Simulation summary

With r2SCAN, we obtain for tetragonal RbLaRu2O7 (P4/mmm) a volume of 14.3 Å³ per atom.

With HSE06, we obtain for orthorhombic CsSrCl3 (cesium strontium chloride) (Cmcm) a calculated band-gap energy of 6.80 eV.

With r2SCAN+U, we obtain for rhombohedral Al2Mo3O12 (aluminum molybdate) (R-3c) a calculated band-gap energy of 4.18 eV.

Calculations on monoclinic SrLaCoFeO6 (P21/m) with r2SCAN+U yield a ρ of 6.36 g/cm3 and a formation energy ΔEcp relative to the most competing phases of -5 meV/atom.

With PBE, we obtain for orthorhombic ZrB2 (zirconium diboride) (Cmmm) (no spin) a ρ of 6.08 g/cm3, a cohesion energy of 7.20 eV per atom and a total DOS at the Fermi energy of 0.06 per eV per atom. In the lab, ZrB2 (P6/mmm) shows a density of 6.1 g/cm³ (theoretical density). In the lab, ZrB2 (hexagonal, P6/mmm) shows a cohesive energy of 7.11 eV per atom (atomization energy from thermochemical data at 298 K).

Calculations on YCo2As2 (I4/mmm) with r2SCAN yield a magnetization M of 0.34 μB/atom.

Calculations on orthorhombic CsCdSbTe3 (Cmcm) with r2SCAN+rVV10 yield a ρ of 5.66 g/cm3, a formation energy ΔEcp relative to the most competing phases of 0 meV/atom and a cohesion energy of 2.69 eV per atom.

Calculations on tetragonal BaOs2As2 (I4/mmm) with PBE yield a magnetization M of 0.00 μB/atom.